Compound, Symmetry, Theory, Result
CoCr2TiO6, #146, r2SCAN+U, ab-plane hole mass 15 m_0; m_h* (∥ c) 9.5 m_0
Ag(AsF6)F, #62, DFT-r2SCAN, "m*_h,a 2.7 m_0; hole effective mass along [010] 6.4 m_0"